## ordered ZnGa$_{1.5}$Al$_{1.5}$ in Immm
optB88-vdW results
remark: doubtful: it includes the strain energy of another functional's geometry
ΔH$_f$: 0.09 eV/atom

## chalcopyrite zinc silicon arsenide in I$\bar{4}$2d
AM05 results
calculated width of the largest electronic gap close to E$_F$: 1.246 eV
calculated ε(lowest unoccupied) − ε(highest occupied): 1.246 eV
experiment: band gap = 1.7 eV (chalcopyrite, 298 K)

## trigonal barium disilicide, neutral interstitial C, 27-atom cell
DFT (LDA) results
N(E) within ~0.4 eV of E$_F$: 0.381 states/eV per atom

## S4 Se1 Sr6 Te1 in C2/m
hybrid DFT (HSE06) results
excess enthalpy over a mechanical mixture of C2/m Sr$_6$S$_5$Se and C2/m Sr$_6$Te$_5$Se: 27.72 meV atom⁻¹

## Ga1 Ru3 Ti2 in P$\bar{3}$m1
rev-vdW-DF2 results
remark: doubtful: it includes the strain energy of another functional's geometry
ΔH$_f$: -0.66 eV/atom

## Cs3RbCd2Sn2Te8 in P222
hybrid DFT (HSE06) results
excess enthalpy over a mechanical mixture of I$\bar{4}$2m Rb$_2$CdSnTe$_4$ and I$\bar{4}$2m Cs$_2$CdSnTe$_4$: 1.626 meV atom⁻¹

## Ta4SnC2As in P-6m2
DFT (r2SCAN) results
N(E) within ~0.4 eV of E$_F$: 0.374 states/eV per atom

## Ag1 Mn1 Sn1 Te3, (001) film, about 9 Å thick (on the ordered crystal's own axes), with S for the outermost Te
DFT (LDA) results
highest spin moment of any atom: 4.192 μ_B

## trinickel phosphide (Ni$_3$P) in Cmcm, (001) surface plane, 16.4 Å film
HISS results
N(E) within ~0.2 eV of E$_F$: 0.323 states/eV per atom

## Au1 Co3 Sn2(10$\bar{1}$0) surface in P$\bar{3}$m1, 11.2 Å film
DFT (LDA) results
N(E) within ~0.2 eV of E$_F$: 1.197 states/eV per atom
spin polarization near the Fermi level: -47.92 %
highest spin moment of any atom: 1.380 μ_B

## Sr2TiRuO6 in P4/mmm
hybrid DFT (HSE06) results
remark: doubtful: a missing or small moment may come from starting with too little spin, or none
volume: 11.8 Å³/atom

## Fe2 Sb3(10$\bar{1}$1) surface in R$\bar{3}$c, 10.4 Å film
hybrid DFT (HSE06) results
net magnetization: 0.96 μ_B/atom

## ordered Sc$_{0.4}$In$_{0.4}$Ga$_{0.2}$N(100) surface in C2/m, 13.8 Å film
r2SCAN+SOC results
surface energy: 2.77 J/m²

## Au3 La3 Y2 in Immm
DFT (r2SCAN) results
a: 3.765 angstrom
length of lattice vector b: 5.401 angstrom
lattice parameter c: 22.29 angstrom
D$_{calc}$: 8.686 g/cm³
mean NN distance: 3.098 angstrom
separation of the closest pair of atoms: 2.965 angstrom

## Ca1 Cs2 Se2 in C2/c, substitutional As on the Se site, 1 in 12
HISS results
calculated width of the largest electronic gap close to E$_F$: 1.730 eV
calculated ε(lowest unoccupied) − ε(highest occupied): 1.730 eV
net spin magnetisation per cell: 1 μ_B
highest spin moment of any atom: 0.567 μ_B

## Hf2 N2 Se1(100) surface in Immm, 7.1 Å film
DFT (r2SCAN) results
VBM depth below vacuum: 4.22 eV

## ordered Sc$_3$In$_{0.5}$Ga$_{0.5}$ in P4/mmm, neutral Ga vacancy, 32-atom cell, from the pure elements
rMS-RPBEl results
remark: doubtful: it includes the strain energy of another functional's geometry
E$_f$: 3.64 eV

## cobalt diselenide (CoSe$_2$), (100) film, about 9 Å thick
DFT (PBEsol) results
N(E) within ~0.2 eV of E$_F$: 0.614 states/eV per atom

## ordered Cs$_{0.5}$K$_{0.5}$InI$_2$ in P2/m, neutral Cs-on-K antisite, 32-atom cell, from the pure elements
SevenNet-l3i5 (machine-learned potential) results
E$_f$: -0.18 eV

## stannite Cu2CdSnSe4 in I-42m, Mn substituting for Cu, 10% Mn
DFT (r2SCAN) results
remark: doubtful: the moment doesn't fit the electron count, so bands are partly filled on this k-mesh
net spin magnetisation per cell: 4.38 μ_B
highest spin moment of any atom: 4.371 μ_B

## Co1 Ge2 La1 in Cmcm
PET-OMat-S (machine-learned potential) results
volume: 19.5 Å³/atom

## B1 Ga7 In2 N10 in P1
DFT (r2SCAN) results
hole conductivity effective mass (directional harmonic mean): 0.407 mₑ
excess enthalpy over a mechanical mixture of Cm InGa$_4$N$_5$ and Cm InB$_4$N$_5$: 49.68 meV atom⁻¹

## NbCo4Cu in F-43m, neutral Co-on-Nb antisite, 24-atom cell
r2SCAN+rVV10 results
N(E) within ~0.4 eV of E$_F$: 0.939 states/eV per atom
spin polarization near the Fermi level: -53.60 %
net spin magnetisation per cell: 27.38 μ_B
highest spin moment of any atom: 2.149 μ_B

## Cd2SeTe in Cm, neutral Cd interstitial, 32-atom cell
DFT (PBEsol) results
calculated ε(lowest unoccupied) − ε(highest occupied): 0.000 eV

## O6 Ta1 Ti2(11$\bar{2}$0) surface in P$\bar{3}$1m, 9.9 Å film
DFT (r2SCAN) results
net magnetization: 0.11 μ_B/atom

## ordered Hf$_{0.25}$Zr$_{0.75}$Se$_2$ in R$\bar{3}$m, sheet, 2 layers
GAM results
CBM depth below vacuum: 4.98 eV

## Se4 Sn1 Ti1 in P2/c, sheet, 2 layers
DFT (r2SCAN) results
CBM depth below vacuum: 5.53 eV

## HfTi2O in Cmmm, (100) surface, 6.9 Å film
DFT (PBEsol) results
calculated band-gap energy: 0.00 eV

## Co1 Cu1 Ti6 in I4/mmm
DFT (r2SCAN) results
ΔH$_f$: -0.09 eV/atom

## Ba2 Ga1 Ge1 Pt6 in R$\bar{3}$m, neutral Ga-on-Pt antisite, 30-atom cell
DFT (r2SCAN) results
average outward displacement of the defect's nearest neighbors: -0.021 angstrom
maximum host-atom displacement Δr$_{max}$: 0.234 angstrom

## Na4SnSe4 in P-421c, (001) surface, 10.9 Å film
TM results
remark: doubtful: it includes the strain energy of another functional's geometry
surface energy: 0.39 J/m²

## Cs3 Sb1 Te3 in R3m
DFT (PBEsol) results
electron effective mass: 0.43 mₑ